Ti 5-mer on Si(111) with a complete CH3 termination of one CH3 on every top Si atom / r2SCAN+rVV10 (remark: this method missed its lab check; reactions weren't searched for, so a lower one may exist) / energy of the configuration with broken surface bonds relative to the lowest-energy intact one: -7.18 eV
amorphous gallium zinc oxide with an atomic Ga:Zn ratio of 1:1, O atom (neighbours Ga at 1.97 Å (which has 4 O), Zn at 1.97 Å (4 O), Ga at 1.98 Å (4 O), Zn at 2.13 Å (4 O); 2.61 Å from the defect) at an O vacancy holding two H (charge 0; as two H on metals; the missing O was bonded to 2 Ga and 1 Zn; nearest metals Ga at 1.8 Å, Zn at 2.0 Å, Zn at 3.0 Å, Zn at 3.1 Å and Ga at 3.2 Å) / LAK ΔSCF on r2SCAN geometries (remark: not checked against measurements; a learned potential made the glass; includes a lasting rearrangement of the glass) / core-electron binding energy shift ΔCEBE of O 1s from the O mean in the defect-free film: 0.43 eV
amorphous indium gallium oxide with an atomic In:Ga ratio of 3:1, O atom (bonded to 2 In and 1 Ga; 4.00 Å from the defect) at interstitial H (charge +1; as a hydroxyl; nearest metals Ga at 2.2 Å, In at 2.6 Å, In at 2.6 Å, In at 2.7 Å and In at 2.7 Å) / HSE06 on r2SCAN geometries (remark: such values missed their lab check; a learned potential made the glass) / oxygen-17 quadrupolar coupling C_Q: 5.11 MHz
Al(111) surface, no adsorbates or surface termination groups, reaction CoCp(CO)2 → Co(C5H5)(CO)* + CO* (dissociative adsorption), 1.10 nm² cell / r2SCAN+rVV10 / zero-point correction to Ea from the adsorbed state: 0.00 eV / zero-point correction to ETS, with the separated reactants as the zero of energy: -0.05 eV / ZPE correction to the adsorption energy of the unreacted adsorbed state: -0.04 eV / change in zero-point energy from the separated reactants to the product: -0.05 eV
non-crystalline In–Ga–Zn oxide with [In]:[Ga]:[Zn] = 10:1:1, O atom (bonded to 3 In and 1 Ga; 2.98 Å from the defect) at an O vacancy (charge +2; the missing O was bonded to 4 In; nearest metals In at 2.2 Å, In at 2.4 Å, In at 2.7 Å, In at 2.8 Å and In at 3.5 Å) / DFT (r2SCAN) (remark: not checked against measurements; a learned potential made the glass; without the cell's charged background, about 0.2 eV higher per unit of positive charge; with the core hole its sign may differ) / initial-state contribution to the O 1s binding energy shift from the average over O atoms in the defect-free film: 0.40 eV / O 1s binding energy shift without final-state effects, relative to the same atom in the absence of the defect: 0.12 eV
Si_C near the 4H-SiC(11-20)/SiO2 interface, 3.8 Å into the 4H-SiC from interface 1, at a site bonded to 4 Si / hybrid DFT (HSE06) (remark: one site in one model; this method missed its lab check) / ε(+1/0) − E_VBM, 4H-SiC: 0.29 eV / +1/0 ionization level below the CBM of 4H-SiC: 2.85 eV / thermodynamic charge-state transition energy (+1/0) measured from the valence band top of amorphous SiO2: 2.68 eV / thermodynamic transition level (+1/0), energy below the conduction band minimum of amorphous SiO2: 4.79 eV
Q³ α-cristobalite SiO2(101) surface (4.9 SiOH nm⁻²), band of the bend of OH bonded to La and Si (one mode per cell) at the reacting site after the step La-O-H* + Hf(NMe2)4 → La-O-Hf(NMe2)3* + HNMe2 (earlier: LaCp3 binds at O-H and loses Cp as CpH, then H2O replaces the grafted group's Cp with OH, releasing CpH (twice)), 1.6 nm² cell / rev-vdW-DF2 (remark: not checked against measurements; other bonds also changed, which the equation doesn't show; the product may have lower forms) / integrated IR absorption intensity per cell, polarised along the surface normal: 24 km/mol
the aqueous oxidation of the Si-C bond of Si(OH)2F-CH3 (a cluster model of a low-k organosilicate) by H2SO5, 3 further explicit waters, etchant at 1 mol/L, its parts already together, multistep oxidation / ωB97M-V/C-PCM//B3LYP-D4 (remark: this method missed its lab check; probably too high, as this functional overestimates saddles with a long O-O bond) / ΔG(TS2) relative to separated reactants at 25 °C, C–O forms, Si–C breaks, O–O breaks and H transfers: 140.8 kJ mol⁻¹
clean Rh(111) surface after uptake of 5.4 O atoms/nm², removal of one surface atom as Rh(g), 0.75 nm² cell / r2SCAN+rVV10 (remark: not checked against measurements; an upper bound; r2SCAN+rVV10's magnetism here may be an artefact) / E_removal (easiest site found, any ligands from the surface): 7.05 eV
polar orthorhombic hafnium dioxide in Pca2_1, (C_O + Zr_Hf) complex, charge -1, spin 1/2, on the O site with 4 Hf at a mean 2.18 Å, about C1 symmetry / hybrid DFT (HSE06) (remark: this charge is never the stable one; the electron may be partly the host's own) / N↑ − N↓ summed over all C atoms: 0.67 electrons / N↑ − N↓ summed over all Hf atoms: 0.07 electrons / N↑ − N↓ summed over all O atoms: 0.20 electrons / N↑ − N↓ summed over all Zr atoms: 0.07 electrons
the reaction CHOH* → CH* + OH* on Al-terminated Ni2Al3(10-11) / harmonic transition-state theory on rev-vdW-DF2 (remark: this method missed its lab check on barriers) / log10 of the forward rate coefficient in s⁻¹ at 200 °C: 11.1 / log10 of the forward rate coefficient in s⁻¹ at 300 °C: 11.5 / log10 of the forward rate coefficient in s⁻¹ at 400 °C: 11.8 / log10 of the reverse reaction rate per site in s⁻¹ at unit coverages and 300 °C: -13.4
AlAs:Mg (F-43m, [Mg] = 1.4×10²¹ cm⁻³, 6.25% of the Al sublattice), periodic array of neutral dopants, at the undoped r2SCAN lattice, no spin-orbit coupling / LAK on r2SCAN geometries (remark: not checked against measurements) / valence band maximum relative to the Fermi level in the undoped crystal with the same hole density and a uniform neutralising background: 0.230 eV
CoSi2 in Fm-3m, Sb on Si's site / DFT (r2SCAN) (remark: not checked against measurements) / heat of solution of antimony (references: bulk Sb and bulk Si): 1.73 eV
Y-substituted Pbca Hf0.5Zr0.5O2 (antipolar orthorhombic), Y/(all cations) = 12.5%, compensating O vacancy site fraction = 3.12%, clamped to the polar phase's (001) plane at +2% biaxial strain, in its own lowest orientation, one quasi-random Hf14Zr14Y4O62 cell / HSE06 on r2SCAN+rVV10 geometries (remark: not checked against measurements) / calculated band gap (counting any defect levels): 5.36 eV
an O vacancy near the interface of HfO2 on In-terminated InP(001), 1.2 Å into the amorphous HfO2 from interface 1, the upper cation-terminated (001) face of InP against HfO2, at a site bonded to 2 Hf + 1 In / hybrid DFT (HSE06) (remark: one site in one model; a metastable level; this method missed its lab check; includes rebonding) / vertical charge transition level above the InP VBM (charge +1 → 0): 1.78 eV / energy gained by relaxing the defect in charge state 0 from the geometry of charge state +1: 0.77 eV / vertical charge transition level above the InP VBM (charge 0 → +1): -0.11 eV / energy gained by relaxing the defect in charge state +1 from the geometry of charge state 0: 1.11 eV / configuration coordinate displacement ΔQ for the +1/0 transition: 21.2 amu^½ Å
polar orthorhombic Hf0.75Zr0.25O2 (space group 29) with a cation-site Si fraction of 6.25%, stress-free, one quasi-random Hf23Zr7Si2O64 cell, uniform polarization reversal through the tetragonal structure / r2SCAN+rVV10 (remark: the tetragonal structure is distorted) / volume per cation site (TS): 33.39 Å^3 / calculated band gap (at the transition state): 4.82 eV
zinc-blende GeSi in F-43m, Ca on Ge's site / r2SCAN with HSE06 band edges (remark: not converged with the cell's size; unreliable, as a larger cell changes the relaxation energy greatly) / reorganisation energy λ for hole capture by a centre of charge -2: 0.26 eV
amorphous Ga-Zn oxide (Ga:Zn = 1:5), O atom (bonded to 1 Ga and 3 Zn; 3.03 Å from the defect) at interstitial H (charge +1; as a hydroxyl; nearest metals Zn at 2.4 Å, Zn at 2.4 Å, Zn at 2.5 Å, Zn at 2.5 Å and Zn at 2.7 Å) / LAK on r2SCAN geometries (remark: such values missed their lab check; a learned potential made the glass; the sign means little, as η is near 1) / oxygen-17 quadrupolar coupling C_Q: -1.01 MHz
theta-aluminium oxide, (Hf_Al + H_i) complex, charge +1, spin 1/2, on the Al site with 6 O at a mean 1.93 Å, about Cs symmetry, nucleus: O with 4 Al at 1.79 to 2.00 Å, 2.48 Å from the atom with the most spin, mean of 2 alike / PBEsol on HSE06 geometries (remark: this charge is never the stable one) / a_iso(¹⁷O): -12.7 MHz / anisotropic ¹⁷O hyperfine coupling constant b (A∥ = a + 2b): -1.44 MHz / ¹⁷O NQCC: -0.85 MHz / spin density integrated over the atom's Voronoi cell: 0.010 electrons
w-aluminum nitride, (Be_Al + Y_Al) complex, charge 0, spin 1/2, about C1 symmetry, nucleus: N with 1 Be at 1.79 Å and 3 Al at 1.88 to 1.89 Å, 2.61 Å from the atom with the most spin / hybrid DFT (HSE06) / integrated p spin density inside the atomic PAW sphere: 0.111 electrons
iron in Im-3m, in shear on (112) along [11-1], other stresses relaxed / DFT (PBEsol) (remark: past the first instability in PBEsol) / frequency of the softest non-translational phonon mode in a small supercell under 24.5% shear strain (negative values denote imaginary modes): 2.86 THz / frequency of the softest non-translational phonon mode in a small supercell under 28% shear strain (negative values denote imaginary modes): 2.22 THz / frequency of the softest non-translational phonon mode in a small supercell under 31.5% shear strain (negative values denote imaginary modes): 1.36 THz
the reaction Ni(Me-amd)2* + H* → Ni(Me-amd)* + HMe-amd* on Al-terminated NiAl(100), HMe-amd: N,N'-dimethylacetamidine, Me-amd: N,N'-dimethylacetamidinate / RPBE//rev-vdW-DF2 (remark: this method puts whole depositions too far uphill) / reaction energy with each species adsorbed separately: -0.70 eV
adsorbate-free Mo (110) facet, C atom (bonded to 3 H and C; one of 4 alike) of intact adsorbed Hf(NEtMe)4, coverage 0.65 per nm² / r2SCAN ΔSCF on r2SCAN+rVV10 geometries (remark: not checked against measurements) / initial-state part of the C 1s shift (relative to C bonded to 3 H and C in gaseous Hf(NEtMe)4, after adding the adsorbate-free surface's work function): 1.67 eV
gas-phase oxidative addition of SiH4 to CoH(PF3)3 to form CoH2(SiH3)(PF3)3 / ωB97M-V//ωB97X-D3(BJ) (remark: this method missed its lab check on transition metals' reaction enthalpies) / enthalpy of reaction at 298 K: -116.7 kJ mol⁻¹ / Gibbs free energy change for the reaction at 100 °C and 1 bar: -58.6 kJ mol⁻¹ / Gibbs free energy change for the reaction at 200 °C and 1 bar: -43.0 kJ mol⁻¹ / Gibbs free energy change for the reaction at 300 °C and 1 bar: -27.5 kJ mol⁻¹ / Gibbs free energy change for the reaction at 400 °C and 1 bar: -12.2 kJ mol⁻¹